| Formula | System | Theory | Remark | C_Q (e²qQ/h) of ¹¹⁵In [MHz] |
|---|---|---|---|---|
| low-density a-InGaZnO₄ model with ρ = 5.24 g·cm⁻³ | In atom (bonded to 4 O at 2.02 to 2.17 Å), defect-free, quenched sample 4 | r²SCAN with semicore states | such values missed their lab check, which had only other elements; a learned potential made the glass | 369 |